Compound & Symmetry & Case & Functional & Remark & Result \\
\hline
Ga2O3 (gallium oxide) & C2/m & cleavage fracture on (101) planes, β-Ga₂O₃-type cell with a longest and b shortest, β = 104°, split along a corrugated surface, sides interdigitated by 1.27 Å and both ending in gallium atoms & r2SCAN+rVV10 on r2SCAN geometries & not checked against measurements; may depend on the slab's thickness; the clean faces are a reconstruction, which may need heat to form & relaxed work of separation (both faces together, in the 1×1 cell) 3.53 J/m² \\
CuAu-type In0.5Ga0.5As & - & H at an interstitial site complexed with substitutional Be on the Ga site, In and Ga in alternate (001) planes (the real alloy is mostly random), charge 0, Cs symmetry, local vibrational mode: the 5th highest of 6, a bend or wag of H across its bonds to As and Be & r2SCAN meta-GGA & the cell may be too small & isotope shift of the harmonic wavenumber (D in place of the defect's H) -110.0 cm-1; harmonic H/D wavenumber ratio (D in place of the defect's H) 1.360 \\
ordered Ga0.75Al0.25P & P-43m & substitutional Nb on the Ga site, ordered alloy & HSE06 hybrid DFT & - & emission width at 300 K (electron capture at charge +1) 0.22 eV \\
Ge vacancy near the HfO2/Ge(001) interface & - & Ge side of interface 1 (upper Ge(001) face adjoining HfO2), depth 7.5 Å, site with 4 Ge neighbors & HSE06 hybrid DFT & one site in one model & net spin moment (charge state -2) 0.00 μB; shortest distance across the vacancy, Ge-Ge (charge state -2) 3.11 Å \\
O4SiZr & I4_1/amd & vacancy on the Si sublattice, charge 0, spin 1, about C1 symmetry, nucleus: Zr with 8 O at 1.97 to 2.37 Å, 4.27 Å from the atom with the most spin & HSE06 hybrid DFT & a lower, rearranged state exists; the state is in doubt; the isotropic part is numerically unsure by about 3 MHz; the isotropic part lacks core polarization & principal ⁹¹Zr hyperfine value (smallest in size) -2.93 MHz; principal ⁹¹Zr hyperfine value (middle in size) -3.00 MHz; principal ⁹¹Zr hyperfine value (largest in size) -4.66 MHz \\
SiO2(101) surface (α-cristobalite) bearing 4.9 OH/nm² as single silanols & - & reaction O-Co(iPr-amd)* + H2O + H2O → O-Co(OH)* + HiPr-amd + H2O (co-reactant's ligand exchange; following O-H* + Co(iPr-amd)2 → O-Co(iPr-amd)* + HiPr-amd; the grafted Co is bonded to one O and one OH of the surface; iPr-amd = N,N'-diisopropylacetamidinato), periodic surface cell, 1.63 nm² & transition-state theory on HSE06-D3(BJ)//r2SCAN+rVV10 & r2SCAN+rVV10 missed its lab check on barriers; the products lie above the transition state; the reference surface isn't in its lowest form; the reference surface relaxed to a lower form & log10 of the rate constant of crossing the barrier in s⁻¹ (from the adsorbed state, 100 °C) 10.1; log10 of the rate constant of crossing the barrier in s⁻¹ (from the adsorbed state, 200 °C) 10.5; log10 of the rate constant of crossing the barrier in s⁻¹ (from the adsorbed state, 300 °C) 10.7; log10 of the rate constant of crossing the barrier in s⁻¹ (from the adsorbed state, 400 °C) 10.9 \\
a-In2O3 & - & O atom (bonded to 4 In; 3.01 Å from the defect) at an O vacancy holding two H (charge 0; as two H on metals; the missing O was bonded to 3 In; nearest metals In at 2.2 Å, In at 2.3 Å, In at 2.4 Å, In at 3.2 Å and In at 3.2 Å) & HSE06 on r2SCAN geometries & such values missed their lab check; a learned potential made the glass & quadrupole coupling C_Q of ¹⁷O -2.37 MHz \\
dissociation of adsorbed Si2H6 into 2 adsorbed SiH3 on Mo(110) at a Br precoverage of 3.6 nm⁻² & - & cell cross-section 1.12 nm^2 & RPBE//rev-vdW-DF2 & an adsorbed state may be short-lived; the barrier may be far too high, as the path may not begin at the reactant's lowest pose; only an estimate, as no saddle converged & reverse activation barrier from the separately adsorbed products 0.80 eV \\
Co & Fm-3m & adsorbed atomic C on the (111) surface, unreconstructed, with the B step (close-packed, with a triangular microfacet), on the vicinal (332) surface with terraces 11.3 Å wide, one C per 7.3 Å of step, with C in the terrace's middle, in an fcc hollow, bonded to 3 Co of the terrace & DFT (PBEsol) & - & magnetic moment of C 0.1 μB \\
a-InGaZnO (In:Ga:Zn = 1:3:2) & - & O atom (bonded to 1 In, 1 Ga and 1 Zn; 3.07 Å from the defect) at interstitial H (charge +1; as a hydroxyl; nearest metals Zn at 2.5 Å, Zn at 2.5 Å, In at 2.6 Å, In at 2.7 Å and In at 2.8 Å) & LAK on r2SCAN geometries & such values missed their lab check; a learned potential made the glass & quadrupole coupling C_Q of ¹⁷O 3.74 MHz \\
NbB2 (niobium boride) & P6/mmm & interstitial Al diffusion & r2SCAN meta-GGA & - & magnetic moment of Al (in the lowest state) 0 μB; relaxation volume (in the lowest state) 21.0 Å³; shortest Al-B distance (in the lowest state) 2.00 Å; shortest Al-Nb distance (in the lowest state) 2.60 Å \\
P substituting for Si at the coincidence interface of C54 TiSi2(001) with two sheets of graphene & - & one solute per 0.59 nm², 1:4 surface-cell ratio, relative rotation 0.1°, graphene under -2.8% and -3.4% strain, lattice constants a < b < c & r2SCAN+rVV10 & not checked against measurements; an idealized interface, with no sites tried inside the graphene & segregation energy from a substitutional site in bulk TiSi2 (negative if bound) (most stable site) -0.68 eV \\
non-crystalline InGaZnO4 formed by cooling at 3 kelvin per picosecond & - & O atom (of a hydroxyl; neighbours Zn at 2.02 Å (which has 4 O), In at 2.15 Å (6 O), In at 2.46 Å (6 O); H at 0.969 Å; 0.97 Å from the defect) at interstitial H (charge +1; as a hydroxyl; nearest metals Zn at 2.4 Å, In at 2.6 Å, In at 2.7 Å, In at 2.8 Å and In at 2.8 Å), broadening width 1 eV, energies corrected to reproduce the experimental peak in ZnO & r2SCAN with a full core hole & such values missed their lab check; a learned potential made the glass & onset of the O K-edge absorption (where the cross-section reaches 0.25 Mb) 533.52 eV; centroid of the O K-edge absorption (over 528 to 548 eV) 539.41 eV; peak energy of the O K-edge absorption (1st of 2 peaks) 535.5 eV; peak energy of the O K-edge absorption (2nd of 2 peaks) 541.4 eV \\
ethanethiol adsorbed on clean Ru(10-10) & - & coverage 1.09 × 10¹⁴ cm⁻², molecular state & vdW-DF2 & at best metastable, as a reacted form is lower in r2SCAN+rVV10 & shortest bond from adsorbate S to surface Ru 2.42 Å \\
COH* dissociation into OH* and C* on the Hf/N-terminated HfN(100) surface & - & - & rev-vdW-DF2 & - & C-O distance in the transition state (breaking bond) 1.81 Å; magnitude of the transition state's imaginary frequency (rigid slab) 272 cm-1; net Bader charge on the adsorbate in the transition state -0.72 e; zero-point correction to the forward barrier -0.04 eV \\
GaAs (gallium arsenide) & - & substitutional Au on the Ga site, total magnetization (μB): 1 for q = -1, 0 for q = -2 & DD-r2SCAN & such values missed their lab check & relaxation energy (charge -1, from the geometry of charge -2) 0.11 eV; Huang Rhys factor (charge -1, from the geometry of charge -2) 8.3; effective phonon energy (charge -1, along the -1/-2 configuration coordinate) 12 meV; relaxation energy (charge -2, from the geometry of charge -1) 0.12 eV; Huang Rhys factor (charge -2, from the geometry of charge -1) 8.5; effective phonon energy (charge -2, along the -1/-2 configuration coordinate) 13 meV \\
gaseous SiMe3(OtBu) & - & name: (tert-butoxy)trimethylsilane & G0W0@ωB97X-D3(BJ)//ωB97X-D3(BJ) & - & binding energy of occupied level 7 (counted from the highest, with levels of like energy grouped) 13.6 eV; binding energy of occupied level 8 (counted from the highest, with levels of like energy grouped) 14.0 eV; binding energy of occupied level 9 (counted from the highest, with levels of like energy grouped) 14.4 eV; binding energy of occupied level 10 (counted from the highest, with levels of like energy grouped) 14.9 eV; binding energy of occupied level 11 (counted from the highest, with levels of like energy grouped) 15.6 eV; binding energy of occupied level 12 (counted from the highest, with levels of like energy grouped) 16.6 eV \\
MoBr4(ads) → MoBr3(ads) + Br(ads) on Mo3Si(110) (Si termination, Cl precoverage 7.4 nm⁻²) & - & cell cross-section 1.35 nm^2 & rev-vdW-DF2 & this method missed its lab check on clean surfaces' barriers; the layer rearranges into a higher form than its reference, and a lower one may exist & activation barrier from the adsorbed reactant 0.36 eV \\
a-InGaZnO (In:Ga:Zn = 1:1:4) & - & Ga atom (bonded to 4 O; 3.13 Å from the defect) at interstitial H (charge -1; as H on metal; nearest metals Zn at 1.6 Å, Zn at 1.7 Å, Ga at 3.0 Å, Ga at 3.1 Å and Zn at 3.6 Å) & r2SCAN meta-GGA & not checked against measurements; a learned potential made the glass; usually not the lowest form at this charge; without the cell's charged background, about 0.2 eV higher per unit of positive charge; with the core hole its sign may differ & initial-state Ga 1s binding-energy shift (relative to its element's mean in the defect-free film) 0.19 eV; initial-state Ga 1s binding-energy shift (relative to the same atom without the defect) 0.14 eV \\
a-In-Zn-O (cation ratio In:Zn = 5:1) & - & Zn atom (bonded to 4 O; 2.98 Å from the defect) at interstitial H (charge -1; as H on metal; nearest metals In at 1.9 Å, In at 2.0 Å, In at 2.8 Å, Zn at 3.0 Å and In at 3.2 Å) & LAK on r2SCAN geometries & such values missed their lab check; a learned potential made the glass; usually not the lowest form at this charge; includes a lasting rearrangement of the glass & quadrupole coupling C_Q of ⁶⁷Zn -21.1 MHz \\
(001)-oriented polar orthorhombic Hf0.5Zr0.5O2 (space group Pca2_1) between short-circuited molybdenum-terminated MoN(0001) electrodes & - & 8-cation-plane slab with ordered cations, MoN in the NiAs structure epitaxially strained to the slab, atomically abrupt contacts, no domain walls, zero of polarization at cubic fluorite & self-consistent HSE06 on r2SCAN+rVV10 geometries & the same calculation in HSE06 missed its lab check; the electrode is strained by up to 8.1%; a hybrid is unreliable in the metal & electron barrier (interface that the polarization points away from) 1.67 eV; electron barrier (interface that the polarization points toward) 2.68 eV; hole barrier (interface that the polarization points away from) 4.10 eV; hole barrier (interface that the polarization points toward) 3.09 eV \\
interstitial O2 in an amorphous In–Ga–Zn oxide with atomic ratio In:Ga:Zn = 5:1:3 & - & at a site beside a void where it rests at charge 0 as a triplet O2 molecule, with O bonded to Zn at 2.18 Å, Zn at 2.28 Å, and O bonded to In at 2.60 Å, Fermi level at the conduction band minimum, against O2 gas & r2SCAN meta-GGA & a learned potential made the glass; not checked against measurements, and a related check on crystals missed; without dispersion; one site in one model & formation energy (charge -1) 0.18 eV; formation energy (charge -2) 0.11 eV \\
Mo2C (molybdenum carbide) & Pbcn & F at an interstitial site, ground-state configuration, F adjacent to 3 Mo and 1 C & r2SCAN meta-GGA & rough, from a coarse k-mesh & relaxation volume 9.9 Å³ \\
zinc-blende AlP & - & substitutional Ba on the Al site, Δμi = 0 for all elements, relative to the elemental phases & rev-vdW-DF2 with HSE06 band edges & not converged with the cell's size; not checked against measurements & formation energy with Fermi level in mid gap 2.43 eV; most stable charge with Fermi level in mid gap 0.00 e \\